Mo3Cu (Pm-3n) was studied in HSE06, where its DOS within ~0.2 eV of E_F equals 0.693 states/eV per atom, its polycrystalline shear modulus in the Voigt-Reuss-Hill approximation equals 49.59 GPa, its VRH-averaged elastic modulus E equals 139.7 GPa, its elastic constant C11 equals 468.9 GPa, its elastic constant C12 equals 145.3 GPa and its elastic constant C44 equals 15.93 GPa.
Within HSE06+D3, HfPtS4 (P-3m1) (+2% biaxial strain in the (0001) plane, other dimensions held) (remark: without LO-TO splitting) is found to have a highest phonon wavenumber at q = 0 (without LO–TO splitting) of 345 cm⁻¹.
Within LDA, InGa5P4As2 (P3m1, #156) is found to have a direction-averaged hole mass m_h (harmonic mean) of 0.191 mₑ.
Within HSE06, V2Al3 (P-1, #2) is found to have an atomic volume of 14.2 Å³ per atom.